Computed values

1. heavily doped AlP (F-43m) with 3.12% substitution of Al by Sn ([Sn] = 7.6×10²⁰ cm⁻³), periodic array of neutral dopants, at the undoped r2SCAN lattice, no spin-orbit coupling: HSE06 on r2SCAN geometries (remark: this method missed its lab check) calculated Δ(EC − EV) of the pristine host with the same density n of jellium-compensated electrons -0.039 eV, electron optical mass in the jellium-doped pure host at equal carrier density 0.403 m0, bare free-carrier plasmon energy of the impurity-free host with the same number of added electrons in jellium 1.61 eV
2. bare m-ZrO₂(1̄11) with adsorbed InCl₃, coverage 0.75 per nm², intact: HSE06-D3//r2SCAN+rVV10 (remark: not checked against measurements; counts from the monomer, though the vapour can be largely dimers) energy of adsorption, negative when adsorption is favorable -3.12 eV